Calculated properties

Crystal & System & Theory & Remark & Log10 of the backward rate constant in s⁻¹ (300 °C, per site at unit coverages) \\
\hline
the reaction Ru(C6H6)(chd)* + O* → Ru(cyclo[CCHCHCHCHCH])(chd)* + OH* on Ru(0001) & chd: 1,3-cyclohexadiene & harmonic transition-state theory on optB88-vdW//rev-vdW-DF2 & the same calculation in rev-vdW-DF2 missed its lab check on barriers; an adsorbate's ring lies on the surface, and has nearly left its metal & -14.8 \\